With SevenNet-0 (machine-learned potential), we obtain for CuPtF6 [P-31c] (remark: without LO-TO splitting) a highest zone-center phonon of 506 cm-1.
Calculations on MnP-type PdGe [Pnma] with optB88-vdW yield a formation energy of -0.38 eV/atom.
With GGA-PBEsol, we obtain for Pt7Pd2 [P-31m] a formation energy of -0.02 eV/atom.
With GGA-PBEsol, we obtain for RbTlSc2Se4 [P-6m2] (same cell size and shape as RbTlSc2S4) a shear modulus (Hill average) of 36.58 GPa, a Young's modulus (Hill average) of 94.68 GPa, an elastic constant C11 of 107.9 GPa, an elastic constant C12 of 52.54 GPa and an elastic constant C13 of 59.19 GPa.
With HSE, we obtain for BaSr2CaS4 [Cmmm] (-1% biaxial strain in the (001) plane) a volume of 27.3 Å³/atom.
With r2SCAN+D3(BJ), we obtain for 3R-InSe (+1.2% equibiaxial strain in (10-10)) an energy relative to the unstrained cell of 1.292 meV/atom and a mean in-plane stress, positive in tension of 0.601 GPa.
Calculations on InGaB2As4 [Cm] with PET-MAD-S 1.6 (machine-learned potential) yield a shear modulus (Hill average) of 57.89 GPa, a Young's modulus (Hill average) of 142.3 GPa, a Poisson's ratio (Hill average) of 0.229, a Vickers hardness (empirical estimate) of 8.742 GPa, a longitudinal speed of sound in a polycrystal of 5.436 km/s and a transverse speed of sound in a polycrystal of 3.223 km/s.
With N12, we obtain for W2AlC [P63/mmc] a density of states within about 0.2 eV of the Fermi level of 0.597 states/eV per atom.
Calculations on Hf2TiSiO8 [P2/m] with r²SCAN yield a volume of 10.8 Å³/atom.
Calculations on TiPt3S3Se5 [P3m1] with HSE06+D3(BJ) yield a formation energy of -0.68 eV/atom.
Calculations on Nb11W [Immm] (P = 5 GPa) with HSE yield a density of states within about 0.4 eV of the Fermi level of 1.060 states/eV per atom.
With MACE-MPA-0 (machine-learned potential), we obtain for NbRh5 [Cmmm] (-1.6% equibiaxial strain in (010)) a volume of 14.5 Å³/atom.
With HSE, we obtain for NbRhPtPd [P4mm] (same cell size and shape as CrRhPtPd) a theoretical band gap of 0.00 eV.
With MACE-MPA-0 (machine-learned potential), we obtain for Ba4PBiO [I4mm] (remark: without LO-TO splitting) a highest zone-center phonon of 269 cm-1.
Calculations on Mo2VSe2Te4 [P3m1] (-1% equibiaxial strain in (0001)) with r2SCAN+rVV10 yield a magnetic moment of 0.12 μB/atom.
Calculations on Au3Ag [I4/mmm] with vdW-DF yield an elastic Debye temperature of 154.7 K.
Calculations on B6P5As [Cm] (+1.12% shear strain between [001] and [010]) with evGW@r2SCAN yield a theoretical band gap of 1.90 eV.
Calculations on NbW2Ge2Si4 [Fmm2] with r²SCAN yield a density of states within about 0.2 eV of the Fermi level of 0.270 states/eV per atom.
With r2SCAN+SOC, we obtain for MgZnGa [P63/mmc] a theoretical band gap of 0.00 eV.
Calculations on AgAuCl4 [C2/m] with HSE06+D3(BJ) yield an onset of strong absorption (10 per μm) of 2.016 eV, a reflectance at 589 nm of 30.16 %, a refractive index at 589 nm of 3.091, an extinction coefficient at 589 nm of 0.984, a refractive index at 193 nm of 1.673 and an extinction coefficient at 193 nm of 0.972.
Calculations on AuSn [Pm-3m] with GGA-PBEsol yield a formation energy of -0.06 eV/atom. In experiments on AuSn (hexagonal, P63/mmc), the formation enthalpy is -30.5 kJ/mol (298 K).
With r²SCAN, we obtain for Ba3Mg3In2Ga [P-62m] a lattice constant a of 8.176 Å, a lattice constant c of 5.088 Å, a density of 4.421 g/cm³, a mean distance to the nearest neighbour of 3.264 Å, a shortest distance from Ba to its first shell of neighbours of 3.427 Å and a longest distance from Ba to its first shell of neighbours of 4.245 Å.
Calculations on BaGa4O7 [Pmn21] (+1% equibiaxial strain in (001), other strain components zero) with GGA-PBEsol (remark: doubtful) yield a hole mass (harmonic mean over directions) of 1.510 m_e.
With AM05, we obtain for C16H2Br2F10N4 [P-1] (P = 4 GPa) a theoretical band gap of 1.71 eV.